## wurtzite-type Al₀.₇₅Sc₀.₂₅N with zinc substituted on 4.17% and hafnium on 4.17% of the cation sites, 0 GPa, Al₃₂Sc₁₂Hf₂Zn₂N₄₈ quasirandom supercell, single configuration
GGA-PBEsol results
remark: the same calculation in r2SCAN+rVV10 missed its lab check
optical permittivity perpendicular to c: 5.43
optical permittivity along c: 5.74

## the reaction MoCl5(g) + 5/2 H2O(g) → Mo(s) + 5/4 O2(g) + 5 HCl(g)
CCSD(T) with measured sublimation enthalpies results
reaction enthalpy at 298 K: 5.36 eV

## non-crystalline InGaZnO₄, Zn atom (bonded to 4 O; 3.66 Å from the defect) at an O vacancy (charge 0; the missing O was bonded to 2 Ga and 1 Zn; nearest metals In at 2.1 Å, Zn at 2.1 Å, Ga at 2.2 Å, Ga at 2.9 Å and In at 3.2 Å)
LAK on r2SCAN geometries results
remark: such values missed their lab check; a learned potential made the glass
quadrupole coupling C_Q of ⁶⁷Zn: 20.2 MHz

## cubic PtGa [P2₁3, no. 198], r2SCAN-relaxed structure
LAK results
mean Fermi velocity: 5.74 ×10⁵ m/s

## single nitrogen vacancy near the interface of fully strained Al₀.₂₅Ga₀.₇₅N on (0001)-oriented GaN, interface 1 (Al₀.₂₅Ga₀.₇₅N on Ga-polar GaN(0001)), 1.6 Å into the GaN
TASK results
remark: one site in one model; a metastable level in HSE06; the same calculation in HSE06 missed its lab check
transition level above valence band of GaN (+3/+2): 0.04 eV

## gas-phase reaction Si(CH2Ph)Cl3 → SiCl3 + CH2Ph
PBE0-D3(BJ) results
Si-C distance to the leaving ligand in the reactant: 1.859 Å
total Wiberg-Mayer bond order to the leaving ligand: 0.84
relaxed force constant of the bond that breaks: 285 N/m
Bader charge on the leaving ligand in the reactant: -0.63 e
electronic dissociation energy to unrelaxed fragments: 385 kJ/mol

## Sn–O bond cleavage in Sn(OH)₃-OSn(OH)₃ (a cluster model of SnO₂) by OH⁻ in aqueous solution, hydrolytic pathway, 1 M etchant, 3 added explicit waters
ωB97M-V/SMD//B3LYP-D4 results
remark: this method missed its lab check; the metal has fewer neighbors than in many solids, so may react far more easily than its film; the metal may hold too few waters; ωB97M-V's barriers on metals are below measured ones; forms with a further bridge, which can be much lower, were left out
gas-phase electronic part of the Gibbs energy barrier at 25 °C: 38.6 kJ/mol
continuum solvation part of the Gibbs energy barrier at 25 °C: 1.4 kJ/mol
zero-point part of the Gibbs energy barrier at 25 °C: 0.4 kJ/mol
thermal enthalpy part of the Gibbs energy barrier at 25 °C: -3.4 kJ/mol
entropic (-TΔS) part of the Gibbs energy barrier at 25 °C: 6.9 kJ/mol

## gas-phase dissociation MoCp2Cl2 → MoCp2Cl + Cl
ωB97M-V//ωB97X-D3(BJ) results
remark: not checked against measurements
bond dissociation energy at 0 K: 2.82 eV

## the gas-phase dissociative electron attachment e⁻ + BI → B + I⁻
B2GP-PLYP-D3(BJ)//ωB97X-D3(BJ) results
remark: not checked against measurements
thermochemical threshold energy at 0 K: 0.40 eV

## amorphous In-Zn mixed oxide with a molar In-to-Zn ratio of 1:1, Zn atom (bonded to 5 O at 1.98 to 2.32 Å), pristine, quenched model 1
r2SCAN with semicore states results
remark: such values missed their lab check; a learned potential made the glass
quadrupole coupling C_Q of ⁶⁷Zn: 35.4 MHz

## monoclinic hafnia, O-site C next to O-site N, charge +2, spin 1/2, on the O site with 3 Hf at a mean 2.08 Å and the O site with 3 Hf at a mean 2.08 Å, about C1 symmetry, nucleus: N with 1 C at 1.24 Å and 3 Hf at 2.25 to 2.63 Å, part of the defect, 1.24 Å from the atom with the most spin
HSE06 hybrid DFT results
net p spin on the atom (in its PAW sphere): 0.115 electrons

## monoclinic (P21/c) Hf0.5Zr0.5O2 with Gd on 6.25% of the cation sites and compensating vacancies on 1.56% of the O sites, clamped to the polar phase's (111) plane at +3% biaxial strain, in its own lowest orientation, one quasi-random Hf15Zr15Gd2O63 cell
HSE06 on r2SCAN+rVV10 geometries results
remark: not checked against measurements; 4f levels left out
highest filled level relative to the polar Pca21 film's (aligned at the anions): -0.12 eV
lowest empty level relative to the polar Pca21 film's (aligned at the anions): 0.28 eV

## 2H-aluminum nitride, Al-site Sb, direction-averaged, defect charge +2, carrier-phonon scattering not included
r2SCAN + T-matrix and Boltzmann transport results
remark: this method missed its lab check on dopants that give free carriers; the defect's scattering is probably a little low
threshold defect concentration (lowering the lattice thermal conductivity at 300 K by 10%): 2.7e+18 cm⁻³
threshold defect concentration (lowering the lattice thermal conductivity at 300 K by 50%): 4.8e+19 cm⁻³

## Cu substituting for Co at the coincidence interface of Si-terminated CoSi2(111) with β-Si3N4(0001), A = 0.49 nm² per solute, coincidence lattice of 4:1 surface meshes, azimuthal rotation 0°, Si₃N₄ strained by -1.2% and -1.2%
r2SCAN meta-GGA results
remark: not checked against measurements; an idealized interface, with no sites tried inside the Si3N4
segregation energy from a substitutional site in bulk CoSi2 (negative if bound) (most stable site): -0.49 eV

## fluorinated anatase TiO2(001), with 4.7 terminal F per nm², etch step HCl(g) → Cl (on 1 Ti) + H (on 1 O) (HCl splitting its H-Cl bond, starting over Ti and O), 1.28 nm² surface cell
r2SCAN+rVV10 results
remark: not checked against measurements; other bonds change too
energy of the same dissociation (from the separated reactants to its lowest product found, which may be bonded otherwise than in the equation): -0.75 eV

## gaseous ScI, name: scandium monoiodide
ωB97M-V//ωB97X-D3(BJ) results
remark: not checked against measurements; a ground state's spin is unsure
vertical ionization energy: 6.36 eV
adiabatic ionization energy: 6.34 eV
adiabatic electron affinity: 1.35 eV

## β-Si₃N₄(0001) surface with 6.0 NH₂ and 6.0 NH groups per nm², Cl atom (bonded to Ta; accepting an H bond from N; one of 4 alike) of intact adsorbed TaCl5, areal coverage of 0.67 per square nanometer
HSE06 ΔSCF on r2SCAN+rVV10 geometries results
remark: its lab check passed, but had no case like this; a bond of the surface opens
core-level Cl 2p3/2 binding energy (from the vacuum level of the adsorbate-free surface, calibrated to one measured line): 202.01 eV

## loss of one H atom from adsorbed SiH₃F to the Ir(111) surface, leaving SiH₂F* and H*
rev-vdW-DF2 results
remark: this method missed its lab check; it probably has a faster way to split; no saddle, as the path falls straight to the products; a reactant or product has no intact minimum; further bonds break past the saddle
energy of the proposed path's top relative to the gas-phase reactant: -2.52 eV

## h-boron nitride [P6₃/mmc, no. 194], boron–nitrogen divacancy, at the measured lattice, charge -1, spin 1/2, about C2v symmetry, nucleus: N with 2 B at 1.39 to 1.40 Å, with the most spin, mean of 2 alike
HSE06 hybrid DFT results
isotropic ¹⁴N hyperfine coupling a: 111 MHz
axial ¹⁴N hyperfine coupling b (A∥ = a + 2b): 22.1 MHz
net spin on the atom (in its Voronoi cell): 0.447 electrons
net s spin on the atom (in its PAW sphere): 0.043 electrons
net p spin on the atom (in its PAW sphere): 0.316 electrons

## Ta_4 supported on non-terminated Si(100) with a p(2×2) buckled-dimer structure, lowest-energy 3D or upright configuration
r2SCAN+rVV10 results
remark: may include a change of the surface itself; an atom lies within the surface
shortest Ta-Ta distance within the cluster: 2.52 Å
shortest distance to a surface Si atom: 2.42 Å
net Bader charge on the cluster: 2.36 e
net Hirshfeld spin moment on the cluster: 0.0 μB
adhesion energy against the free cluster frozen in this shape (positive if bound): 14.70 eV

## clean TiN (100) facet, reaction C2H3O2* + H2O → AcOH + OH* at a full inhibitor layer of acetic acid (bound by AcOH → C2H3O2* + ½ H2; 5.6 per nm²), 1.78 nm² supercell
RPBE//r2SCAN+rVV10 results
remark: r2SCAN+rVV10 missed its lab check on layers' densities and losses
reaction energy (from the separated reactants to the adsorbed products): 1.19 eV
reaction energy (from the separated reactants to the separated products): 0.81 eV
desorption energy of the gaseous product: -0.37 eV

## the gas-phase reaction SiH2(NHtBu)2 → SiH2(NHtBu) + NHtBu
a collision-limit estimate on ωB97M(2)//PBE0-D3(BJ) results
remark: not checked against measurements
log10 of an upper bound on the high-pressure rate constant in s⁻¹ (200 °C): -26.1
log10 of an upper bound on the high-pressure rate constant in s⁻¹ (300 °C): -17.8
log10 of an upper bound on the high-pressure rate constant in s⁻¹ (400 °C): -12.0

## alpha-quartz silicon dioxide, Si-site Zn, charge -1, spin 1/2, about C2 symmetry, nucleus: O with 2 Si at 1.61 to 1.62 Å, 2.69 Å from the atom with the most spin, mean of 2 alike
r2SCAN on HSE06 geometries results
quadrupole coupling eQVzz/h of ¹⁷O: -5.13 MHz
net spin on the atom (in its Voronoi cell): 0.008 electrons

## one Cu atom on a free-standing pristine MoSe₂ monolayer with the trigonal prismatic 1H structure
r2SCAN+rVV10 results
remark: not checked against measurements
barrier to pass through the sheet from where it lands: 2.04 eV